Calculated properties

- ordered Ga0.75Al0.25P (P-43m, no. 215), K_i defect, ordered alloy: r²SCAN shortest K–Al bond length, q = +1 2.63 Å